formula	symmetry	case	theory	remark	result
polar dissociation of an isolated ReO2Cl2 molecule to ReO2Cl⁺ and Cl⁻ by electron impact	-	-	ωB97M-V//ωB97X-D3(BJ)	not checked against measurements	thermodynamic energy threshold E_thr at 0 K 9.48 eV
orthorhombic Lu7Te	Cmcm, orthorhombic	structure optimized with r2SCAN, axes chosen so that c > b > a	HSE06 + Boltzmann transport with a constant mean free path	not checked against measurements; a lower, magnetic state may exist	three-axis average of the transverse orbital MR at a field-mean free path product of 100 T nm 2.0 %; three-axis average of the transverse orbital MR at a field-mean free path product of 1000 T nm 68 %; longitudinal orbital magnetoresistance Δρ/ρ at Bℓ = 100 T nm, averaged over three axes 0.54 %; longitudinal orbital magnetoresistance Δρ/ρ at Bℓ = 1000 T nm, averaged over three axes 8.7 %
tetragonal Mo5Si3	I4/mcm, tetragonal	(100) slab, outer planes as cut: Mo2/Si2/Mo2/Mo2 at depths of 0.0/0.9/1.4/1.9 Å, axes: 9.7 × 9.7 × 4.9 Å	r2SCAN+rVV10//rev-vdW-DF2	not checked against measurements	γ_surf (at mid-range chemical potentials) 3.4 J/m2
α-Al2O3(0001) (initially bare) after replacement of 2.9 O/nm² with 2 Cl per O	-	1.37 nm² supercell	r2SCAN+rVV10	-	mean QTAIM (Bader) atomic charge of added Cl bonded to 1 Al -0.83 e; r(Cl-Al), average bond length for added Cl atoms bonded to 1 Al 2.101 Å
gas-phase reaction SiH3Br → SiH2Br + H	-	-	r2SCAN-D4//PBE0-D3(BJ)	-	bond dissociation enthalpy, ΔH_298 360.9 kJ mol⁻¹
the reaction AlCl2* → AlCl* + Cl* on Al-terminated θ-CuAl2(001)	-	-	optB88-vdW//rev-vdW-DF2	this method puts whole depositions too far uphill	surface reaction energy ΔE, each adsorbate in its own cell 0.29 eV
dissociation step [Ni(C2H3O2)(H2O)5]⁺ = [Ni(C2H3O2)(OH)(H2O)4] + H⁺ (aqueous)	-	ligand, in any protonation state: acetate	ωB97M-V/SMD//B3LYP-D4 with no outer waters and a literature proton hydration energy	this method missed its lab check; the method's mean absolute error on like measurements is 4.1 log units	acid ionization constant (pK_a) at 25 °C 10.9; standard free energy of reaction (ΔG°_r, 25 °C) 62.4 kJ mol⁻¹
cubic Au	Fm-3m, cubic	Ag_Au at the (111) intrinsic stacking fault, relative to the bulk site	r2SCAN (VASP)	not checked against measurements	E_site at d = 1.2 Å from the fault center (hexagonal layer) 0.002 eV; site energy at 3.6 Å from the fault center (cubic stacking) -0.001 eV; site energy at 6.0 Å from the fault center (cubic stacking) 0.000 eV; site energy at 10.7 Å from the fault center (cubic stacking) 0.000 eV
Ta(NH2)F5 on N-terminated ε-TaN(10-11)	-	-	RPBE//rev-vdW-DF2	the same calculation in rev-vdW-DF2 missed its lab check; a bond is so stretched that an adsorbate may be little more than its pieces; some starts fell apart, so it may be short-lived	formation energy relative to Ta(s), HF(g), NH3(g) and H2(g) -7.15 eV
monoclinic HfO2	P21/c	interstitial Ti, net spin 1 μB at charge +3 and 0 μB at charge +2	HSE06 + one-dimensional multiphonon theory	the spin is unsure; other routes probably dominate; depends on where the coupling is taken; such values missed their lab check badly, and real capture can be far faster	direct multiphonon electron capture cross-section at 300 K, charge state +3 5.4e-19 cm²; direct multiphonon electron capture cross-section at 150 K, charge state +3 1.2e-19 cm²; direct multiphonon electron capture cross-section at 450 K, charge state +3 3.2e-18 cm²; direct multiphonon rate coefficient for electron capture at T = 300 K into the defect with initial charge q = +3 5e-12 cm³/s; thermal activation energy of σ_n near 300 K, electron capture at q = +3 0.10 eV
Co substituting for Si at the coincidence interface of B20 CoSi(001) with N-terminated TiN(111)	-	one antisite atom per 1.15 nm², matched at 6:15 surface cells, rotated by 0°, TiN strained by 1.5% and -2.4%	r2SCAN meta-GGA	not checked against measurements; an idealized interface, with no sites tried inside the TiN; the host has moments that may be an artifact; the interface was relaxed in a higher electronic state	ΔE_seg^s, bulk CoSi substitutional site → CoSi fracture surface, antisite atom (negative if segregation is favored) -0.40 eV
monoclinic ordered Sc0.125Al0.875N	Cm, monoclinic	Sc-site As, ordered alloy, at the chemical-potential limit that minimizes the defect formation energy, μ_As = 0 eV and μ_Sc = -3.33 eV referenced to the elements	r2SCAN with HSE06 band edges	the host itself is unstable; the chemical potentials are unsure; not checked against measurements	formation energy in the +2 charge state with the Fermi level at the valence band maximum -4.02 eV; formation energy in the +1 charge state with the Fermi level at the valence band maximum -0.21 eV; formation energy in the 0 charge state with the Fermi level at the valence band maximum 3.03 eV; formation energy in the -1 charge state with the Fermi level at the valence band maximum 7.86 eV; formation energy in the -2 charge state with the Fermi level at the valence band maximum 12.66 eV; energy of defect formation with the Fermi level at the gap centre 1.33 eV
vapor-phase conversion of [Co(tmeda)Cl2] and Si2H6 into [CoH(tmeda)Cl] and SiH3SiH2Cl via exchange of ligands	-	tmeda: tetramethylethylenediamine	r2SCAN-D4//ωB97X-D3(BJ)	not checked against measurements; the saddle lies below the separated products	quartet-path enthalpy barrier at 298 K measured from the separated reactants 89.9 kJ mol⁻¹
Mo(CO)6/Si(100) adsorption system, bare p(2×2) substrate with buckled dimers	-	0.85 intact molecules per nm²	ωB97M-V//r2SCAN+rVV10	the same calculation in r2SCAN+rVV10 missed its lab check; at best metastable, as a reacted form is lower in r2SCAN+rVV10	adsorption energy (negative if bound) -0.73 eV
pristine W(100)	-	one impact of a neutral 25 eV He atom, θ = 0° from the surface normal, impact parameter b = 1.27 Å (W, top layer) and 1.01 Å (W, depth 1.5 Å), T_slab = 0 K, depth = 0 at the topmost host atom, negative above	r2SCAN molecular dynamics	one trajectory, not a mean	ΔE_pot at 0.4 fs 0.04 eV; ΔE_pot at 2.2 fs 0.15 eV; ΔE_pot at 4.1 fs 0.45 eV; ΔE_pot at 6 fs 1.24 eV; ΔE_pot at 8 fs 4.29 eV; ΔE_pot at 10.1 fs 7.05 eV
φ-AgIn2	I4/mcm	averaged over orientations, single crystal with fully diffuse surfaces	r2SCAN + a Boltzmann size-effect model	not checked against measurements; its bulk resistivity comes from a calculation that missed its lab check	thin-film resistivity at 295 K and 5 nm thickness 22.3 μΩ cm; thin-film resistivity at 295 K and 10 nm thickness 17.6 μΩ cm; thin-film resistivity at 295 K and 20 nm thickness 15.1 μΩ cm; thin-film resistivity at 295 K and 50 nm thickness 13.7 μΩ cm